DFT results

We ran TASK on Si_Ga near the Si3N4/Al0.25Ga0.75N polar-face interfaces (depth 3.2 Å in Al0.25Ga0.75N from interface 1 between metal-polar (0001) Al0.25Ga0.75N and Si3N4) (remark: one site in one model; shallow levels aren't counted) and found that its most stable defect charge state with the Fermi energy at the valence-band maximum of Al0.25Ga0.75N is 1 e and its stable charge q at the Al0.25Ga0.75N conduction-band edge Fermi level position is -1 e.